[vdW-DF3-opt2] MoSi₂Ta₃(110) slab [Fmm2, orthorhombic], 8.7 Å film: DOS within ~0.2 eV of EF = 0.722 states/eV per atom
[LDA] ScNiCu [Cmcm], (100) surface, 5.9 Å film: DOS within ~0.2 eV of EF = 0.633 states/eV per atom
[r²SCAN] Al₂Sc₃Zn(110) slab [P4/mmm, tetragonal], 7.0 Å film (remark: doubtful: the cells may differ in a second way, such as a distortion that only some of them made, so their differences needn't come from the stated change): γ_surf = 1.44 J/m2
[PBEsol+D3] BaHInSn [P3m1, trigonal] (remark: doubtful: it includes the strain energy of another functional's geometry): ΔEf = -0.53 eV/atom
[PBEsol] CoIrW₆ [Pm-3, cubic]: unit-cell edge length a = 4.923 Å
[PBEsol] Zr3MoZn2 [Cmmm]: calculated VBM–CBM gap = 0.00 eV
[r2SCANh] Ba₅CrN₅ [C2/m, monoclinic]: calculated largest gap near EF = 0.554 eV, calculated energy gap between occupied and unoccupied states = 0.541 eV
[PET-OMat-S (machine-learned potential)] perovskite lanthanum vanadite(100) slab [Pnma, orthorhombic], 11.0 Å film (remark: not the ground state): γ_surf = 1.10 J/m2
[SevenNet-0 (machine-learned potential)] IrNi [I4₁/amd, tetragonal]: ΔEf = 0.01 eV/atom
[HSE06] NiRu₂Sc₃ [P4/mmm, tetragonal]: cell volume per atom = 16.1 A^3/atom
[r2SCAN+SOC] copper germanium selenide(100) slab [Cmc2₁, orthorhombic], 17.5 Å film (remark: doubtful: it includes the strain energy of another functional's geometry): γ_surf = 0.25 J/m2
[SevenNet-0 (machine-learned potential)] Au₃Ba₂MgZn₄ [P-4m2, tetragonal], Ag-on-Mg substitution, 1 in 4: substitutional energy = -0.03 eV